DFT results

DD-PBE0 on HSE06 geometries gives a Si–B defect pair ($\mathrm{Si_{i}}$–$\mathrm{B_{Si}}$) in diamond cubic elemental silicon in Fd$\bar{3}$m (charge 0, spin 1/2, about Cs symmetry, nucleus: Si with 4 Si at 2.32 to 2.35 Å, 6.67 Å from the atom with the most spin) (remark: this charge is never the stable one; the isotropic part lacks core polarization) an isotropic ²⁹Si hyperfine parameter A$_{iso}$ of -16.1 MHz and an anisotropic HF interaction constant b for ²⁹Si (defined by A∥ = a + 2b) of -1.76 MHz.